Simulation summary

La3Ga4Al4 (Immm) / r2SCAN / interband ε2 (3 eV): 18 / interband ε2 (5 eV): 7.8
monoclinic BiSc₃AsO (P2₁/m) / r2SCAN / interband ε2 (3 eV): 11 / interband ε2 (5 eV): 7.6
Cs3Nb2S11 (P21/c) / r2SCAN+rVV10 / mean Bader charge (Cs): 0.84 e / mean Bader charge (Nb): 1.94 e / mean Bader charge (S): -0.58 e
Ba5Nb2O10 (Cmc21) / HSE06 / calculated band gap: 4.17 eV